Computed values

Q: What does HSE06, on the structure from r2SCAN+rVV10 give for NaSnP in #186?
A: The electronic contribution to the relative permittivity at the HSE06 level is 8.97.